Within GGA-PBEsol, Sc$_{3}$In$_{2}$N$_{5}$ (space group R-3m, #166) (+1% [0001] uniaxial strain) is found to have a mean transverse strain ε$_{trans}$ of -0.193 %.
Within GGA-PBEsol, Ta2MoCo9 (space group R-3m) (+0.8% uniaxial strain along [0001]) is found to have a mean transverse strain ε$_{trans}$ of -0.183 %.